| Compound | Space group | Case | Method | Remark | Substitution energy [eV] |
|---|---|---|---|---|---|
| tetragonal Al2CuNiPt2Ti2 | P-4m2 | substitutional Ga impurity at the Cu site (Ga_Cu), 1-in-4 replacement | AM05 | doubtful: it includes the strain energy of another functional's geometry | 0.2 |